Computed values

Calculations on ordered Hg0.2Zn0.8Te [I-4m2] (+3.6% shear deformation between [100] and [001]) with LDA yield an elastic strain energy of 3.584 meV atom⁻¹ and a τ of 1.119 GPa.

With SevenNet-l3i5 (machine-learned potential), we obtain for Bi2CsF7 [Cmmm] an atomic volume of 20.2 Å^3/atom.

Calculations on As4Bi4Cd3Hg [P3m1] with r²SCAN yield a volumetric mass density of 8.616 g/cc, a mean nearest-neighbor separation of 2.862 Å, an a of 8.229 Å, a c of 5.499 Å, a mean Hg–neighbor distance (6 nearest neighbors) of 3.092 Å and a mean Cd–neighbor distance (6 nearest neighbors) of 3.057 Å.

With GW (G0W0 from r2SCAN), we obtain for GeO8SnTi2 [Cmmm] (at the lattice parameters of Hf2SnGeO8) a computed Eg (direct) of 2.684 eV.